Simulation summary

When Nb randomly substituted for Ru in Ru in P6₃/mmc (12.0 per 100 lattice sites, atoms at rest, averaged over directions) is calculated with LDA + Kubo-Greenwood on PBEsol geometries, the residual resistivity is 34.3 μΩ cm and the residual resistivity per defect concentration is 2.9 μΩ cm per % of sites.

We ran PBEsol + Kubo-Greenwood on Sb randomly substituted for Al in Al in Fm3̄m (2.9 per 100 lattice sites, atoms at rest, averaged over directions) and found that its residual resistivity is 2.6 μΩ cm and its residual resistivity per defect concentration is 0.90 μΩ cm per % of sites.

We ran LDA + Kubo-Greenwood on PBEsol geometries on randomly placed interstitial C atoms in CoSi2 in Fm-3m (2.9 per 100 lattice sites, begun near sites of Co, with those atoms pushed between the sites instead, atoms at rest, averaged over directions) (remark: not checked against measurements) and found that its residual resistivity is 90.1 μΩ cm and its residual resistivity per defect concentration is 31 μΩ cm per % of sites.

When randomly placed Ag atoms on Ti sites in TiSi2 in Fddd (2.9 per 100 lattice sites, or 9% of the Ti sites, atoms at rest, averaged over directions) is calculated with LDA + Kubo-Greenwood on PBEsol geometries, the residual resistivity is 122 μΩ cm and the residual resistivity per defect concentration is 43 μΩ cm per % of sites.

We ran r2SCAN + Kubo-Greenwood on PBEsol geometries on Ag randomly substituted for Al in CuAl₂ in I4/mcm (11.9 per 100 lattice sites, or 18% of the Al sites, atoms at rest, averaged over directions) and found that its residual resistivity is 31.7 μΩ cm and its residual resistivity per defect concentration is 2.7 μΩ cm per % of sites.